* Cu1 O3 Sn1 [Cc, #9]: r²SCAN+rVV10 volume 11.1 Å³ per atom
* Cu10 Fe2 N1 O25 Sc11 Zr1 [Pm, #6]: r²SCAN+U bulk modulus 153 GPa
* Co3Rh [Fm-3m]: r2SCAN meta-GGA shear modulus 65 GPa, Young's modulus 176 GPa
* Ir1 O4 Rb3 [I4/mmm, #139]: r2SCAN meta-GGA density 5.37 g/cm³, energy above competing phases -51 meV/atom, cohesive energy 3.95 eV/atom
* (010) Ba3 Nb16 O23 surface [Cmmm, #65]: r2SCAN meta-GGA surface energy 0.83 J/m²
* Ga1 Mn1 Si1 [P4/nmm, #129]: r2SCAN meta-GGA largest atomic moment 2.39 μB, magnetisation 0.62 T, size of the spin polarisation at Fermi level 35 %, lead of parallel spins over the best other order 35 meV per magnetic atom
* Ti8TaTlSi2C6 [P-3m1]: r2SCAN meta-GGA theoretical band gap 0.00 eV
* B2 C2 Mg1 [Pnnm, #58]: r2SCAN meta-GGA bulk modulus 238 GPa
* TlAgS [Pnma]: r2SCAN meta-GGA volume 24.3 Å³ per atom
* Ga2Sn2O5 [P21]: r²SCAN+rVV10 volume 13.9 Å³ per atom
* Zr2Nb4Fe7 [R-3m], double counting: fixed, bands: pbesol, kelvin: 600: PBEsol+DMFT at 600 K with a fixed double counting, paramagnetic paramagnet's gap by DMFT 0.0 eV, mass enhancement by DMFT 2.26, electronic heat capacity coefficient γ by DMFT, per formula unit 160.0 mJ/(mol K²), paramagnet's largest lasting local moment along one axis by DMFT 1.09 μB, largest instantaneous local moment along one axis by DMFT 2.09 μB
* MgMn3Al2Ge2 [P-4m2]: r2SCAN meta-GGA largest atomic moment 3.69 μB, magnetisation 0.36 T, size of the spin polarisation at Fermi level 26 %, lead of parallel spins over the best other order -41.1 meV per magnetic atom
* As5 Rh3 W1 [Pm, #6]: r²SCAN+rVV10 magnetic moment 0.00 μB per atom
* Ni3Pt4 [I4/mmm]: r2SCAN meta-GGA density 16.88 g/cm³, energy above competing phases 1 meV/atom, cohesive energy 5.37 eV/atom, states at Fermi level 0.85 per eV per atom
* Cr1 Cu1 F6 Sr1 [P2$_1$, #4]: r²SCAN+U (remark: the magnetic order is undecided) largest atomic moment 2.37 μB, magnetisation 0.00 T, lead of parallel spins over the best other order -2 meV per magnetic atom
* CrTa7Nb8S8 [P4mm]: r²SCAN+rVV10 volume 16.7 Å³ per atom
* Gd2Mo3O12 [C2/c]: r2SCAN meta-GGA density 5.64 g/cm³, energy above competing phases -20 meV/atom, cohesive energy 6.17 eV/atom; vs lab value: Gd2Mo3O12 (phase not stated): density = 4.6 g/cm³
* Ag3 La1 O5 Sn1 [C2/m, #12]: r²SCAN+rVV10 volume 16.4 Å³ per atom
* BaHf5Sn3 [I4/mmm]: r2SCAN meta-GGA volume 26.9 Å³ per atom
* O7 Ru1 Y2 [P2$_1$, #4]: r²SCAN+rVV10 formation energy -2.36 eV per atom
* InGaSe2 [Pm]: r²SCAN+rVV10 magnetic moment 0.00 μB per atom
* B4 Mn1 Nb2 Si1 V5 [Imm2, #44], no spin: r2SCAN meta-GGA theoretical band gap 0.00 eV
* Ag1 O5 Ru1 Ta1 [Pc, #7]: r2SCAN meta-GGA formation energy -1.80 eV per atom
* Sc4 Si1 [Fm$\bar{3}$m, #225]: r2SCAN meta-GGA magnetic moment 0.64 μB per atom